DFT-HSE06 predicts that the (210) face of PtAsP (P213, cubic) (top layer P, then P and 2 Pt, from the bulk band edges) has an electron affinity χ of 4.39 eV.

DFT-r2SCAN predicts that the (111) face of C-type Dy2O3 (top layer 3 O, then 3 O and 3 O, from the bulk band edges) (remark: 4f levels left out) has an electron affinity χ of 1.74 eV.

DFT-r2SCAN gives the (001) face of Bi2B8O15 (P-1, triclinic) (top layer O, then BiB2O2, from the bulk band edges) an electron affinity χ of 0.36 eV.

DFT-HSE06 predicts that the (10-2) face of alpha-LaSc3B4O12 (top layer half a layer of B4O12, then LaSc3, from the bulk band edges) has an electron affinity χ of 2.02 eV.

DFT-HSE06 predicts that the (110) face of SnTlPS4 (Pna21, orthorhombic) (top layer Tl, then S, from the bulk band edges) has an electron affinity χ of 3.09 eV.

DFT-HSE06 gives the (010) face of ordered Sr0.25Ca0.75Te (Cmmm, orthorhombic) (top layer SrCaTe2, then Ca2Te2, from the bulk band edges) an electron affinity χ of 2.43 eV.

DFT-r2SCAN gives the (110) face of ordered Mg0.5Zn0.5O (I-42d, tetragonal) (top layer MgZnO2, then MgZnO2, from the bulk band edges) an electron affinity χ of 3.43 eV.

DFT-HSE06 predicts that the (10-1) face of Sb3AsSe6 (P21/m, monoclinic) (top layer Se, then Sb, Se and Sb, from the bulk band edges) has an electron affinity χ of 4.84 eV.

DFT-HSE06 predicts that the (10-11) face of Tl2PbSe2O8 (R-3m, rhombohedral) (top layer half a layer of Pb, then Tl, from the bulk band edges) has an electron affinity χ of 1.89 eV.

DFT-r2SCAN predicts that the (111) face of half-Heusler RuNbSb (F-43m, cubic) (top layer Sb, then Ru, from the bulk band edges) has an electron affinity χ of 4.43 eV.

DFT-HSE06 gives the (100) face of CsSbClF3 (I-42m, tetragonal) (top layer half a layer of F, then half a layer of F and Sb2Cl, from the bulk band edges) an electron affinity χ of 1.99 eV.

r2SCAN+rVV10 gives the (110) face of rocksalt BaSe (top layer half a layer of BaSe, then BaSe, from the bulk band edges) an electron affinity χ of 2.33 eV. When BaSe (cubic, Fm-3m) is measured, the electron affinity is 0.95 eV (298 K).

DFT-HSE06 gives the (10-10) surface of Cs2CeCl6 (P-3m1) (ending in CsCl over 2 Cl, from the bulk band edges) an electron affinity χ of 4.15 eV.

DFT-HSE06 predicts that the (001) face of In4GeSb2Te (I-42m, tetragonal) (top layer half a layer of In, then GeTe, from the bulk band edges) has an electron affinity χ of 4.23 eV.

DFT-HSE06 predicts that the (010) face of Gd2Ge2O7 (C2/m, monoclinic) (top layer Gd, then 2 O, from the bulk band edges) has an electron affinity χ of 0.68 eV.

DFT-r2SCAN predicts that the (11-20) surface of La3AuSiS7 (P63) (ending in half a plane of Au2Si2S2 over S, from the bulk band edges) has an electron affinity χ of 3.88 eV.

DFT-HSE06 gives the (01-12) face of skutterudite Co2Ge3S3 (top layer S, then Ge, from the bulk band edges) an electron affinity χ of 3.81 eV.

DFT-HSE06 predicts that the (11-20) surface of ZnGa4As4S (R3m) (ending in ZnGa4As4S over ZnGa4As4S, from the bulk band edges) has an electron affinity χ of 3.82 eV.

DFT-r2SCAN gives the (201) surface of brannerite-type ZnV2O6 (C2/m) (ending in O over O, from the bulk band edges) an electron affinity χ of 6.05 eV.

DFT-HSE06 predicts that the (110) face of Y2Ti2O7 (yttrium titanium oxide) (C2/m, monoclinic) (top layer O, then O and Y, from the bulk band edges) has an electron affinity χ of 2.24 eV.

r2SCAN+rVV10 gives the (011) face of C5H10N7NaO2 (P-1, triclinic) (top layer H (out of NaC3H2N), then H (out of CH2), H (out of HN), CO (out of CNO), N, H, N (out of CNO), N (out of HN), CH (out of CH2), NaC3HN (out of NaC3H2N) and HN, from the bulk band edges) an electron affinity χ of 1.78 eV.

DFT-r2SCAN gives the (110) face of pyrite-type RuS2 (top layer S, then Ru2S2, from the bulk band edges) an electron affinity χ of 4.77 eV.

DFT-r2SCAN predicts that the (110) face of ScFe2Si2 (scandium iron silicide) (Pbcm, orthorhombic) (top layer Si, then Fe, from the bulk band edges) has an electron affinity χ of 3.53 eV.

r2SCAN+rVV10 gives the (100) surface of C3H12Li2N6O7S (C2/c) (ending in H over O, from the bulk band edges) an electron affinity χ of 0.62 eV.